Simulation summary

[transition-state theory on optB88-vdW//r²SCAN+rVV10] bare Cu(111), RuO4 adsorbed on a full inhibitor layer of benzenethiol (bound by PhSH → C6H5S* + ½ H2; 5.4 per nm²), less one molecule per cell,, 1.48 nm² cell (remark: not checked against measurements; it binds more strongly between the inhibitors; the adsorbed precursor is ionized, so this holds only at about one per cell; with estimated vibrations): Arrhenius activation energy of molecular desorption at 250 °C = 0.73 eV, log10(k_des/s⁻¹) for molecular desorption at 150 °C = 6.7, log10(k_des/s⁻¹) for molecular desorption at 250 °C = 8.4, log10(k_des/s⁻¹) for molecular desorption at 350 °C = 9.5
[transition-state theory on optB88-vdW//r²SCAN+rVV10] Ru (0001), bare, (benzene)(1,3-cyclohexadiene)ruthenium adsorbed on a full inhibitor layer of acetylacetone (enol) (bound by Hacac → C5H7O2* + ½ H2; 2.5 per nm²), 1.57 nm² surface unit cell (remark: not checked against measurements; with estimated vibrations): Arrhenius activation energy of molecular desorption at 250 °C = 0.91 eV, log10(k_des/s⁻¹) for molecular desorption at 150 °C = 7.1, log10(k_des/s⁻¹) for molecular desorption at 250 °C = 9.2, log10(k_des/s⁻¹) for molecular desorption at 350 °C = 10.5
[transition-state theory on r²SCAN+rVV10] amorphous HfO2 surface with an OH density of 6.7 nm⁻², bis(ethylcyclopentadienyl)ruthenium adsorbed on a full inhibitor layer of acetylacetone (enol) (bound by Hacac + OH* → C5H7O2* + H2O; 3.3 per nm²), less one molecule per cell,, 1.19 nm² surface unit cell (remark: not checked against measurements; crowded by its periodic images; one patch of a glass that a learned potential made; with estimated vibrations): Arrhenius activation energy of molecular desorption at 250 °C = 0.69 eV, log10 of the frequency factor for molecular desorption in s⁻¹ at 250 °C = 18.2, log10(k_des/s⁻¹) for molecular desorption at 150 °C = 10.0, log10(k_des/s⁻¹) for molecular desorption at 250 °C = 11.6, log10(k_des/s⁻¹) for molecular desorption at 350 °C = 12.7
[transition-state theory on rev-vdW-DF2//r²SCAN+rVV10] amorphous Ta2O5 with 4.7 OH per nm², HfCl4 adsorbed, 1.27 nm² cell (remark: not checked against measurements; one patch of a glass that a learned potential made; the slab has a lower form): Arrhenius activation energy of molecular desorption at 250 °C = 1.72 eV, log10(k_des/s⁻¹) for molecular desorption at 150 °C = -2.7, log10(k_des/s⁻¹) for molecular desorption at 250 °C = 1.3, log10(k_des/s⁻¹) for molecular desorption at 350 °C = 3.9, log10(k_des/s⁻¹) for molecular desorption at 450 °C = 5.8
[transition-state theory on HSE06-D3(BJ)//r²SCAN+rVV10] amorphous SiO2 surface with an OH density of 4.1 nm⁻², (cyclopentadienyl)tris(dimethylamido)hafnium adsorbed on a full inhibitor layer of methanesulfonic acid (bound by MeSO3H + OH* → CH3SO3* + H2O; 3.4 per nm²), less one molecule per cell,, 1.45 nm² surface unit cell (remark: not checked against measurements; one patch of a glass that a learned potential made; the slab has a lower form; with estimated vibrations): Arrhenius activation energy of molecular desorption at 250 °C = 0.76 eV, log10(k_des/s⁻¹) for molecular desorption at 150 °C = 10.1, log10(k_des/s⁻¹) for molecular desorption at 250 °C = 11.8, log10(k_des/s⁻¹) for molecular desorption at 350 °C = 13.0
[transition-state theory on r²SCAN+rVV10] bare TiSi2(001) in the C54 phase, MoO2Cl2 adsorbed on a full inhibitor layer of acetic acid (bound by AcOH → C2H3O2* + H*; 3.2 per nm²), 1.57 nm² surface unit cell (remark: not checked against measurements; the slab has a lower form; with estimated vibrations): Arrhenius activation energy of molecular desorption at 400 °C = 1.95 eV, log10 of the frequency factor for molecular desorption in s⁻¹ at 400 °C = 19.2, log10(k_des/s⁻¹) for molecular desorption at 250 °C = 0.4, log10(k_des/s⁻¹) for molecular desorption at 400 °C = 4.6, log10(k_des/s⁻¹) for molecular desorption at 550 °C = 7.3
[transition-state theory on r²SCAN+rVV10] Mo (110), bare, MoO2Cl2 adsorbed on a full inhibitor layer of pivalic acid (bound by tBuCOOH → C5H9O* + O* + ½ H2; 2.6 per nm²), less one molecule per cell,, 1.54 nm² surface unit cell (remark: not checked against measurements; with estimated vibrations): Arrhenius activation energy of molecular desorption at 400 °C = 4.12 eV, log10 of the frequency factor for molecular desorption in s⁻¹ at 400 °C = 18.2, log10(k_des/s⁻¹) for molecular desorption at 250 °C = -21.5, log10(k_des/s⁻¹) for molecular desorption at 400 °C = -12.6, log10(k_des/s⁻¹) for molecular desorption at 550 °C = -7.1
[transition-state theory on HSE06-D3(BJ)//r²SCAN+rVV10] a-MoO3 with 4.1 OH/nm² (Mo native oxide model), MoCl5 adsorbed on a full inhibitor layer of butanethiol (bound by BuSH + OH* → C4H9S* + H2O; 4.1 per nm²), 1.46 nm² surface unit cell (remark: not checked against measurements; one patch of a glass that a learned potential made; with estimated vibrations): Arrhenius activation energy of molecular desorption at 400 °C = 0.75 eV, log10(k_des/s⁻¹) for molecular desorption at 250 °C = 9.3, log10(k_des/s⁻¹) for molecular desorption at 400 °C = 10.9, log10(k_des/s⁻¹) for molecular desorption at 550 °C = 11.9
[transition-state theory on rev-vdW-DF2//r²SCAN+rVV10] W (110), bare, Mo(CO)6 adsorbed on a full inhibitor layer of butyl(dimethylamino)dimethylsilane (bound by SiMe2(nBu)(NMe2) → SiC8H20N* + ½ H2; 2.0 per nm²), less one molecule per cell,, 1.48 nm² surface unit cell (remark: not checked against measurements; its electronic state is in doubt; with estimated vibrations): Arrhenius activation energy of molecular desorption at 250 °C = 0.38 eV, log10(k_des/s⁻¹) for molecular desorption at 150 °C = 11.9, log10(k_des/s⁻¹) for molecular desorption at 250 °C = 12.8
[transition-state theory on HSE06-D3(BJ)//r²SCAN+rVV10] adsorbate-free Si0.5Ge0.5(100) with p(2×2) dimer buckling, Ge2H6 adsorbed, 1.22 nm² surface unit cell (remark: not checked against measurements; one random arrangement of the alloy): Arrhenius activation energy of molecular desorption at 250 °C = 0.81 eV, log10(k_des/s⁻¹) for molecular desorption at 150 °C = 6.4, log10(k_des/s⁻¹) for molecular desorption at 250 °C = 8.3, log10(k_des/s⁻¹) for molecular desorption at 350 °C = 9.5, log10(k_des/s⁻¹) for molecular desorption at 450 °C = 10.4
[transition-state theory on r²SCAN+rVV10] clean (100) surface of TiN, bis(cyclopentadienyl)ruthenium adsorbed on a full inhibitor layer of butylphosphonic acid (bound by BuPO3H2 → PC4H10O3* + ½ H2; 5.6 per nm²), less one molecule per cell,, 1.78 nm² surface unit cell (remark: not checked against measurements; with estimated vibrations): Arrhenius activation energy of molecular desorption at 250 °C = 0.50 eV, log10 of the frequency factor for molecular desorption in s⁻¹ at 250 °C = 16.3, log10(k_des/s⁻¹) for molecular desorption at 150 °C = 10.3, log10(k_des/s⁻¹) for molecular desorption at 250 °C = 11.4, log10(k_des/s⁻¹) for molecular desorption at 350 °C = 12.2
[transition-state theory on optB88-vdW//r²SCAN+rVV10] hydroxylated m-ZrO2(-111) slab carrying 4.5 bridging OH per nm², dicarbonyl(cyclopentadienyl)(ethyl)ruthenium adsorbed, 1.33 nm² surface unit cell (remark: not checked against measurements): Arrhenius activation energy of molecular desorption at 250 °C = 0.83 eV, log10(k_des/s⁻¹) for molecular desorption at 150 °C = 8.8, log10(k_des/s⁻¹) for molecular desorption at 250 °C = 10.7, log10(k_des/s⁻¹) for molecular desorption at 350 °C = 11.9, log10(k_des/s⁻¹) for molecular desorption at 450 °C = 12.8
[transition-state theory on HSE06-D3(BJ)//r²SCAN+rVV10] amorphous Al2O3 surface with an OH density of 7.2 nm⁻², WOCl4 adsorbed, 1.11 nm² surface unit cell (remark: not checked against measurements; includes a surface proton's move; one patch of a glass that a learned potential made; the slab has a lower form): Arrhenius activation energy of molecular desorption at 250 °C = 1.81 eV, log10(k_des/s⁻¹) for molecular desorption at 150 °C = -3.5, log10(k_des/s⁻¹) for molecular desorption at 250 °C = 0.6, log10(k_des/s⁻¹) for molecular desorption at 350 °C = 3.4, log10(k_des/s⁻¹) for molecular desorption at 450 °C = 5.4
[transition-state theory on r²SCAN+rVV10] AlN(0001) slab in which three of every four top aluminum atoms carry NH2 and the fourth carries NH3, acetylacetone (enol) adsorbed, 1.00 nm² surface unit cell (remark: not checked against measurements; the polar slab has an unscreened field): Arrhenius activation energy of molecular desorption at 250 °C = 0.52 eV, log10 of the frequency factor for molecular desorption in s⁻¹ at 250 °C = 16.8, log10(k_des/s⁻¹) for molecular desorption at 150 °C = 10.7, log10(k_des/s⁻¹) for molecular desorption at 250 °C = 11.9, log10(k_des/s⁻¹) for molecular desorption at 350 °C = 12.6
[transition-state theory on r²SCAN+rVV10] amorphous Si3N4 film surface with NH2 and NH site densities of 4.3 and 4.3 nm⁻², respectively, MoO2Cl2 adsorbed on a full inhibitor layer of pivalic acid (bound by tBuCOOH + NH2* → C5H9O2* + NH3; 3.4 per nm²), less one molecule per cell,, 1.16 nm² surface unit cell (remark: not checked against measurements; one patch of a glass that a learned potential made; the slab has a lower form; with estimated vibrations): Arrhenius activation energy of molecular desorption at 400 °C = 1.02 eV, log10 of the frequency factor for molecular desorption in s⁻¹ at 400 °C = 19.0, log10(k_des/s⁻¹) for molecular desorption at 250 °C = 9.1, log10(k_des/s⁻¹) for molecular desorption at 400 °C = 11.3, log10(k_des/s⁻¹) for molecular desorption at 550 °C = 12.7